First-principles data

Formula; Symmetry; Case; Method; Result
TiSSe; -; isolated sheet, +2.4% in-plane biaxial strain; BLYP; calculated minimum direct band gap 0.282 eV
CoCO3 (cobalt carbonate); R-3c; -; PBE+U; net magnetic moment μ 0.00 μ_B/atom